At the rev-vdW-DF2//r²SCAN+rVV10 level, H2O adsorbed on a full inhibitor layer of ethanethiol (bound by EtSH → C2H5S* + ½ H2; 6.1 per nm²) on clean (111) surface of copper (1.48 nm² cell) (remark: r2SCAN+rVV10 missed its lab check on layers' densities and losses) shows a molecular adsorption energy, E(surface + molecule) − E(surface) − E(molecule) of -0.11 eV.

At the optB88-vdW//r²SCAN+rVV10 level, tricarbonyl(2,3-dimethylbutadiene)ruthenium adsorbed on a full inhibitor layer of aniline (bound by aniline → C6H6N* + ½ H2; 1.9 per nm²), less one molecule per cell, on clean (0001) surface of ruthenium (1.57 nm² cell) (remark: not checked against measurements) shows a molecular adsorption energy, E(surface + molecule) − E(surface) − E(molecule) of -3.51 eV.

According to HSE06-D3(BJ)//r²SCAN+rVV10, Mo(CO)6 adsorbed on a full inhibitor layer of methanesulfonic acid (bound by MeSO3H + OH* → CH3SO3* + H2O; 3.6 per nm²) on amorphous Al2O3 with 7.2 OH per nm² (1.11 nm² cell) (remark: not checked against measurements; one patch of a glass that a learned potential made; the slab has a lower form) has a molecular adsorption energy, E(surface + molecule) − E(surface) − E(molecule) of -0.55 eV.

At the ωB97M-V//r²SCAN+rVV10 level, methylsilane adsorbed on methylated amorphous SiO2 (a model of SiOCH), with 2.8 Si-CH3 and 1.4 OH per nm² (1.45 nm² cell) (remark: not checked against measurements; one patch of a glass that a learned potential made; the slab may have a lower form) shows a molecular adsorption energy, E(surface + molecule) − E(surface) − E(molecule) of -0.44 eV.

At the rev-vdW-DF2//r²SCAN+rVV10 level, MoO2Cl2 adsorbed on a full inhibitor layer of aniline (bound by aniline → C6H6N* + ½ H2; 2.0 per nm²), less one molecule per cell, on clean (110) surface of tungsten (1.48 nm² cell) (remark: not checked against measurements) shows a molecular adsorption energy, E(surface + molecule) − E(surface) − E(molecule) of -4.49 eV.

At the rev-vdW-DF2//r²SCAN+rVV10 level, (dimethylamino)trimethylsilane adsorbed on TiN(111) covered by a complete O layer continuing the N sublattice, with H on one third of the O atoms (0.93 nm² cell) (remark: not checked against measurements) shows a molecular adsorption energy, E(surface + molecule) − E(surface) − E(molecule) of -1.12 eV.

According to HSE06-D3(BJ)//r²SCAN+rVV10, bis(ethylcyclopentadienyl)ruthenium adsorbed on a full inhibitor layer of butylphosphonic acid (bound by BuPO3H2 + OH* → PC4H10O3* + H2O; 3.3 per nm²), less one molecule per cell, on a-HfO₂ (6.7 OH/nm²) (1.19 nm² cell) (remark: not checked against measurements; one patch of a glass that a learned potential made) has a molecular adsorption energy, E(surface + molecule) − E(surface) − E(molecule) of -1.36 eV.

According to HSE06-D3(BJ)//r²SCAN+rVV10, MoO2Cl2 adsorbed on a full inhibitor layer of (dimethylamino)trimethylsilane (bound by SiMe3(NMe2) + H* → SiC3H9* + C2H7N; 2.0 per nm²) on OH- and NH-terminated β-Si₃N₄(0001) (6.0 OH/nm², 6.0 NH/nm²) (1.50 nm² cell) (remark: not checked against measurements; the slab has a lower form) has a molecular adsorption energy, E(surface + molecule) − E(surface) − E(molecule) of -0.50 eV.

At the r²SCAN+rVV10 level, aniline adsorbed on Co(0001), with a full layer of H in fcc hollows (0.84 nm² cell) (remark: not checked against measurements) shows a molecular adsorption energy, E(surface + molecule) − E(surface) − E(molecule) of -0.71 eV.

According to ωB97M-V//r²SCAN+rVV10, PH3 adsorbed on Si(110) covered by a monolayer of hydrogen (one atom bound to each uppermost Si) (1.25 nm² cell) (remark: not checked against measurements) has a molecular adsorption energy, E(surface + molecule) − E(surface) − E(molecule) of -0.18 eV.

At the rev-vdW-DF2//r²SCAN+rVV10 level, (dimethylamino)trimethylsilane adsorbed on Ru(0001) surface covered by disordered RuO₂ with 3.8 OH/nm² (Ru native-oxide model) (1.57 nm² cell) (remark: not checked against measurements; includes a change of the surface's moments; includes a rearrangement of the surface; its electronic state is in doubt; one patch of a glass that a learned potential made) shows a molecular adsorption energy, E(surface + molecule) − E(surface) − E(molecule) of -1.30 eV.

At the optB88-vdW//r²SCAN+rVV10 level, bis(ethylcyclopentadienyl)ruthenium adsorbed on a full inhibitor layer of bis(dimethylamino)dimethylsilane (bound by SiMe2(NMe2)2 + H* → SiC4H12N* + C2H7N; 3.1 per nm²), less one molecule per cell, on a-Ta₂O₅ (4.7 OH/nm²) (1.27 nm² cell) (remark: not checked against measurements; one patch of a glass that a learned potential made; the slab has a lower form) shows a molecular adsorption energy, E(surface + molecule) − E(surface) − E(molecule) of -0.98 eV.